the aqueous conversion of [Ca(H2O)9]²⁺ (tricapped trigonal prismatic, singlet) to [Ca(H2O)7]²⁺ (pentagonal bipyramidal, singlet), balanced by liquid water; PBE0-D3(BJ)/SMD//B3LYP-D4 with no outer waters (remark: not checked against measurements); Gibbs energy change under standard-state conditions at 25 °C: -21.1 kJ/mol
amorphous SiO₂ with 4.1×10¹⁴ OH/cm², reaction Mo(CO)6 → Mo(CO)5* + CO at a full inhibitor layer of trimethoxy(propyl)silane (bound by Si(nPr)(OMe)3 + H* → SiC5H13O2* + CH4O; 2.8 per nm²), less one molecule per cell,, lateral cell area 1.45 nm², under 10 Pa of gas; transition-state theory on r2SCAN+rVV10 (remark: not checked against measurements; one patch of a glass that a learned potential made; the slab has a lower form; with estimated vibrations); log₁₀ of the net reaction rate per surface site (s⁻¹) at 150 °C, side reactions ignored: -6.9; log₁₀ of the net reaction rate per surface site (s⁻¹) at 250 °C, side reactions ignored: -5.7; log₁₀ of the net reaction rate per surface site (s⁻¹) at 350 °C, side reactions ignored: -4.9
amorphous mixed oxide of indium, gallium and zinc in the atomic proportions 1:1:4, O atom (bonded to 1 In, 1 Ga and 2 Zn; 2.87 Å from the defect) at interstitial H (charge -1; as H on metal; nearest metals Ga at 1.5 Å, Ga at 2.3 Å, Zn at 2.5 Å, Zn at 3.0 Å and Ga at 3.1 Å); r2SCAN (remark: not checked against measurements; a learned potential made the glass; usually not the lowest form at this charge; without the cell's charged background, about 0.2 eV higher per unit of positive charge; with the core hole its sign may differ); O 1s BE shift (initial state only) vs. mean O BE of the defect-free film: 0.00 eV; O 1s binding energy shift without final-state effects, relative to the same atom in the absence of the defect: -0.10 eV
damiaoite (PtIn₂), r2SCAN-optimized geometry; LAK; ⟨vF⟩: 12.4 ×10⁵ m/s
surface reaction TaF₅_ads + H_ads → TaF₄_ads + HF_ads on Si-terminated TaSi₂(101̄2); r2SCAN+rVV10//rev-vdW-DF2 (remark: this method puts whole depositions too far uphill); energy change of the surface reaction, each species adsorbed on its own: 1.11 eV
gas-phase reaction Zn(C2H5)F → ZnHF + C2H4; r2SCAN-D4//PBE0-D3(BJ) (remark: the same calculation in ωB97M-V missed its lab check on main-group barriers); activation enthalpy at 298 K (one step): 215.9 kJ/mol
GaN, Al dopant on a Ga site adjacent to interstitial N, charge +1, spin 1, about Cs symmetry, nucleus: N with 1 N at 1.26 Å, 1 Al at 1.90 Å and 1 Ga at 1.98 Å, part of the defect, 1.26 Å from the atom with the most spin; PBEsol on HSE06 geometries; a_iso(¹⁴N): 5.04 MHz; dipolar hyperfine coupling T of ¹⁴N (A∥ = A_iso + 2T): 10.2 MHz; CQ(¹⁴N): -0.53 MHz; Voronoi spin population of the atom: 0.748 electrons
amorphous In-Ga-Zn oxide (In:Ga:Zn = 4:2:3), O atom (bonded to 3 In; 3.17 Å from the defect) at an O vacancy (charge 0; the missing O was bonded to 3 In; nearest metals In at 1.5 Å, In at 2.1 Å, In at 2.5 Å, Zn at 2.8 Å and Zn at 3.3 Å); LAK on r2SCAN geometries (remark: such values missed their lab check; a learned potential made the glass; the sign means little, as η is near 1); ¹⁷O quadrupole coupling C_Q (eQV_zz/h): 3.29 MHz
shorted metal-ferroelectric-metal structure of Pca2_1 Hf₀.₅Zr₀.₅O₂(111) with Ru(0001) as top and bottom electrodes, 6 cation planes thick, ordered alloy, hcp Ru strained to fit the film, abrupt single-domain model, polarization counted from cubic fluorite, with 1/2 O added for each outermost cation at its top interface; TASK on r2SCAN+rVV10 geometries (remark: not checked against measurements); up-minus-down polarization difference in n-type SBH, averaged over both electrodes: -0.03 eV
w-Al₀.₆₇Sc₀.₃₃N:Y with Y at 8.33% of cation sites, (0001) film, equibiaxial strain +2%, one SQS realization, cell contents Al₂₈Sc₁₆Y₄N₄₈; r2SCAN (remark: the same calculation in r2SCAN+rVV10 missed its lab check); square of the thickness-mode electromechanical coupling factor kt: 31.5 %
gas-phase ion-pair formation e⁻ + GaH(OMe)2 → GaH(OMe)⁺ + OCH3⁻ + e⁻; PBE0-D3(BJ)//ωB97X-D3(BJ) (remark: not checked against measurements); thermochemical threshold Eth(0 K): 9.38 eV
dissociative electron ionisation of an isolated SnF₃I molecule giving neutral SnF₃, I⁺ and 2 outgoing electrons; B2GP-PLYP-D3(BJ)//ωB97X-D3(BJ) (remark: not checked against measurements); thermochemical threshold Eth(0 K): 12.79 eV